First-principles data

Ca2LuH7 (P3m1) by r2SCANh => computed smallest direct band-gap energy E$_g$,dir 2.21 eV, density 4.03 g/cm3, E$_{hull}$ (compound itself excluded from the hull) 36 meV atom⁻¹
NaTl$_3$Be$_2$F$_8$ (P-3m1, trigonal) by DFT-HSE06 => computed smallest direct band-gap energy E$_g$,dir 5.28 eV
Mn2TlSbTe (P4/nmm) by DFT-r2SCAN => formation enthalpy -0.32 eV per atom
BaAg2SnSe4 (I222) by DFT-r2SCAN => computed energy band gap 0.51 eV; vs measured: band gap = 1.42 eV (orthorhombic)